DFT results

CoSi in P21/c by r2SCAN meta-GGA -> lattice parameter along the a axis 4.317 Å, cell parameter along the b axis 4.336 Å, unit-cell edge length c 5.139 Å